compound & space group & system & theory & remark & result \\
\hline
Si4CGe3 & Pmm2 & Bi substituting for Si (site 8 of 8), 12.5% Bi & HSE12s & - & density of states within about 0.4 eV of the Fermi level 0.177 states/eV per atom \\
La5TlS4 & I4/m & - & PET-MAD-S 1.6 (machine-learned potential) & - & shear modulus (Hill average) 34.53 GPa; Young's modulus (Hill average) 89.59 GPa; elastic constant C11 142.5 GPa; elastic constant C12 45.78 GPa; elastic constant C13 31.44 GPa; elastic constant C33 160.8 GPa \\
Ga5Al3N4P4 & R3m & C substituting for N (site 2 of 4), 1 in 12 & HSE06 & doubtful & net spin moment of the cell 0.000 μB; largest spin moment on one atom 0.097 μB \\
Ba6Au2Al & Fmmm & (100) surface, 8.5 Å film & r²SCAN & - & work function 2.44 eV \\
LaCu$_2$ & - & (110)-oriented film, thickness ~13 Å, Ag replacing the outermost Cu atoms & GGA-PBEsol & - & density of states within about 0.2 eV of the Fermi level 0.690 states/eV per atom \\
monoclinic Cu$_3$SnSb & P2$_1$/m & - & optB88-vdW & - & density of states within about 0.4 eV of the Fermi level 0.365 states/eV per atom \\
trigonal HfZrSSe$_3$ & P$\bar{3}$m1 & neutral S self-interstitial, 48-atom host supercell & HSE06+D3(BJ) & - & calculated widest gap near the Fermi level 1.008 eV; calculated gap between filled and empty levels 1.008 eV \\
trigonal BaSrPt$_2$Ga$_2$ & P$\bar{3}$m1 & La incorporated on the Ba sublattice, 1 of 4 replaced & r²SCAN & doubtful: the k-mesh, or the interpolation on it, may be too coarse & lattice constant a 4.384 Å; lattice constant c 8.913 Å; mean distance from the doped site to its 12 nearest neighbours 3.376 Å; change in volume per atom -1.927 % \\
monoclinic RhPt$_2$Cu$_2$Ni$_3$ & C2/m & - & r²SCAN & - & volume 12.4 Å³/atom \\
Mg3N2 & Ia-3 & Na substituting for Mg, 1 in 24 & GGA-PBEsol & - & substitution energy 3.22 eV \\
orthorhombic SrMgCu$_{10}$ & Pmmm & neutral Cu-site vacancy (site 4 of 5), 24-atom host supercell & r²SCAN & - & mean outward shift of the defect site's first shell of neighbours -0.021 Å; largest shift of a host atom 0.195 Å \\
rhombohedral Sb$_2$Se$_2$Te & R$\bar{3}$m & W incorporated on the Sb sublattice, 1 of 14 replaced & r2SCAN+rVV10 & - & substitution energy 1.12 eV \\
monoclinic KPO$_2$H$_2$ & C2/c & - & HSE06 & - & lattice constant a 7.353 Å; lattice constant b 7.477 Å; lattice constant c 7.239 Å \\
monoclinic ZrTi$_2$Se$_6$ & C2/m & - & vdW-DF3-opt1 & doubtful: it includes the strain energy of another functional's geometry & formation energy -1.20 eV/atom \\
monoclinic PbCd$_5$S$_6$ & Pm & neutral Cd-site vacancy (site 3 of 5), 24-atom simulation cell, with respect to the elemental phases & r²SCAN & - & formation energy 3.59 eV \\
Ti2Rh & I4/mmm & - & PBEsol+SOC & - & density of states within about 0.4 eV of the Fermi level 0.668 states/eV per atom \\